Simulation summary

With r2SCAN, we obtain for a neutral Sr vacancy in SrAg6Sn2 in P4/mmm (36-atom cell, from the pure elements) (remark: doubtful) a formation energy of 3.38 eV.
With GW (G₀W₀@r²SCAN), we obtain for the (001) face of AsCoTe in P2<sub>1</sub>3 (t<sub>film</sub> = 8.9 Å) (remark: doubtful) a computed direct band gap of 0.901 eV.
Calculations on the (111) face of SbTi<sub>3</sub> in Pm-3m (t<sub>film</sub> = 4.7 Å) with rMS-RPBEl yield a density of states within about 0.2 eV of the Fermi energy of 1.498 states/eV per atom.
Calculations on the (110) surface of Ti2TaBi in P4/mmm (4.9 Å film) with PBEsol+DMFT yield a maximum long-time d-shell magnetic moment in the paramagnetic phase of 0.380 μ_B, a highest instantaneous on-site magnetic moment of the d electrons of 1.676 μ_B and a ratio of the quasiparticle effective mass to the band mass of 1.234.
With SevenNet-l3i5 (machine-learned potential), we obtain for Ga substituting for Sn (site 2 of 3) in Sn3Ge4Se2Te5 in Cm (1 in 9) a substitution energy of 0.16 eV.
With r2SCAN, we obtain for a neutral Li interstitial in Ge6STe5 in P1 (24-atom cell) a computed occupied-unoccupied gap of 0.000 eV.
With r²SCAN+SOC, we obtain for the (10-10) face of argentous fluoride in P6<sub>3</sub>/mmc (t<sub>film</sub> = 7.9 Å) (remark: doubtful: the gap is so narrow that the bands may be crossed or inverted) a computed direct band gap of 0.296 eV. Measurements on bulk AgF (Fm-3m) find a smallest direct gap of 4.63 eV (single crystal, direct transition at zone centre).
Calculations on the (110) face of Co<sub>3</sub>Fe<sub>5</sub>NiPt in P4mm (t<sub>film</sub> = 5.8 Å) with r2SCAN yield a computed bandgap energy of 0.00 eV.
With WC, we obtain for Ge<sub>2</sub>Ta<sub>3</sub> in P4/mbm (remark: doubtful: it includes the strain energy of another functional's geometry) a ΔE<sub>f</sub> of -0.33 eV per atom.
With r²SCAN+rVV10, we obtain for the (110) surface of Sc5Pt4Zn in P4/mmm (9.4 Å film) a surface energy γ of 1.55 J m⁻².
With SCAN0, we obtain for Bi substituting for Si in Li4Ca2MgSi2N6 in C2/m (1 in 4) a computed occupied-unoccupied gap of 2.492 eV, a net spin magnetic moment per cell of 1 μ_B and a largest on-site spin moment of 0.275 μ_B.
Calculations on gallium substituting for germanium (GaGe) in zinc germanium diarsenide in P-4m2 (sublattice concentration 1/8) with PBEsol (remark: doubtful) yield a density of states within about 0.4 eV of the Fermi energy of 0.213 states/eV per atom.
With PET-OMat-S (machine-learned potential), we obtain for a neutral iron vacancy (VFe) (site 2 of 3) in Fe<sub>3</sub>Ga<sub>3</sub>Mn<sub>2</sub> in Pmmm (32-atom supercell, elemental reference states) a formation energy of 1.37 eV.
Calculations on zirconium substituting for tantalum (ZrTa) in Sn<sub>4</sub>TaTi in I4/mcm (sublattice concentration 1/4) with r2SCAN yield a density of states within about 0.4 eV of the Fermi energy of 0.627 states/eV per atom.
With PBEsol, we obtain for the (100) surface of V2MoO6 in P42/mnm (9.3 Å film) (remark: doubtful) a surface energy γ of 0.87 J m⁻².
Calculations on the (100) face of potassium aurate(III) in Cmcm (t<sub>film</sub> = 8.7 Å) with r²SCAN+D4 yield a surface energy γ of 0.29 J m⁻².
Calculations on neutral aluminum on the yttrium site (AlY) (6-fold site) in Al<sub>2</sub>Y<sub>3</sub> in P4/mbm (supercell of 30 atoms) with sX-LDA yield a density of states within about 0.4 eV of the Fermi energy of 1.010 states/eV per atom.
With rev-vdW-DF2, we obtain for a sheet of strontium hydride iodide in P4/nmm (2-layer) a valence band maximum below the vacuum level of 6.36 eV.
Calculations on the (10-10) surface of Sc2Rh3Ga in P-3m1 (11.4 Å film) with rMS-RPBEl yield a work function of 3.63 eV.
With HSE06, we obtain for lead substituting for aluminum (PbAl) (next to 6 Al, 2 Cu and 6 Ni) in Al<sub>6</sub>CoCu<sub>2</sub>Ni<sub>3</sub> in Amm2 (sublattice concentration 1/12) a substitution energy of 2.60 eV.
With PBEsol, we obtain for the (100) face of Al<sub>4</sub>AsGaSb<sub>4</sub> in Imm2 (t<sub>film</sub> = 8.6 Å) a surface energy γ of 0.62 J m⁻².
Calculations on Au substituting for Cu in Rb2NaCuF6 in Fm-3m (1 in 4) with HSE06 yield a computed largest gap near E<sub>F</sub> of 3.498 eV, a computed occupied-unoccupied gap of 2.035 eV, a net spin magnetic moment per cell of 4 μ_B and a largest on-site spin moment of 1.208 μ_B.
Calculations on GaIn<sub>3</sub>N<sub>6</sub>Sc<sub>2</sub> in C2/m with PBEsol (remark: without LO-TO splitting) yield an ω<sub>max</sub>(Γ) of 572 1/cm.
Calculations on PtTe in P6<sub>3</sub>/mmc with HSE06 yield a density of states within about 0.4 eV of the Fermi energy of 0.455 states/eV per atom.
Calculations on YAsSe in Pnma with PBEsol yield an atomic volume of 21.6 Å3/atom.
Calculations on a neutral platinum vacancy (VPt) (site 1 of 3) in Pt<sub>3</sub>Si<sub>6</sub>Ti in P3m1 (supercell of 30 atoms) with r2SCAN yield a density of states within about 0.4 eV of the Fermi energy of 0.369 states/eV per atom.
With r²SCAN+D3(BJ)-ATM, we obtain for Te substituting for Bi in Sr3Bi2 in R-3 (16.7% Te) a net spin magnetic moment per cell of 1 μ_B and a largest on-site spin moment of 0.045 μ_B.
Calculations on FeMn<sub>4</sub>Ta<sub>5</sub> in P4/mmm with PET-OMat-S (machine-learned potential) yield a lowest q = 0 optical phonon frequency ν<sub>opt</sub> (minus sign if imaginary) of 51.99 1/cm.
With LDA, we obtain for a sheet of Cr<sub>3</sub>Te<sub>8</sub>Ti in R-3m (2-layer) a work function of 5.32 eV.
With r²SCAN+D4, we obtain for a neutral indium vacancy (VIn) (site 1 of 2) in diindium trisulfide in Fddd (supercell of 40 atoms) a net spin magnetic moment per cell of 3 μ_B and a largest on-site spin moment of 0.569 μ_B.
With PBEsol, we obtain for LuCuCoP2 in I-4m2 a density of states within about 0.2 eV of the Fermi energy of 0.298 states/eV per atom, a Hill-averaged shear modulus G<sub>H</sub> of 80.46 GPa, a Hill Young's modulus E<sub>H</sub> of 206.9 GPa, a C<sub>11</sub> of 262.1 GPa, a C<sub>12</sub> of 82.47 GPa and a C<sub>13</sub> of 125.3 GPa.
With BEEF-vdW, we obtain for the (100) face of AcN<sub>4</sub>VZn<sub>2</sub> in I-42m (t<sub>film</sub> = 10.7 Å) an electron affinity (EA) of 4.44 eV.